DFT results

PBEsol on r2SCAN+rVV10 geometries run on metal-ferroelectric-metal stack of (111)-oriented Pca2_1 Hf0.5Zr0.5O2 and Ir(111) electrodes at zero bias, 6 cation planes thick, ordered alloy, fcc Ir strained to fit the film, abrupt single-domain model, polarization counted from cubic fluorite, with 1/2 F added for each outermost cation at its top interface (remark: not checked against measurements; such voltages were far off in lab checks, mostly with the wrong sign) finished: built-in voltage Vbi (top minus bottom electron barrier, D = 0) = 0.12 V